{"formula": "AlGaN2", "sg": "P3m1", "case": "SL with (m, n) = (2, 2)", "xc": "HSE06", "incompressibility [GPa]": 205}
{"formula": "Cu2AlGaO4", "sg": "P-6m2", "case": "SL with (m, n) = (2, 2)", "xc": "PBEsol", "incompressibility [GPa]": 175}
{"formula": "LaCoInGaBi", "sg": "Pmmm", "case": "1 + 1 superlattice", "xc": "vdW-DF", "incompressibility [GPa]": 52}
{"formula": "LaRuIrAsSi", "sg": "P4mm", "case": "SL with (m, n) = (1, 1)", "xc": "MACE-MPA-0 (machine-learned potential)", "incompressibility [GPa]": 129}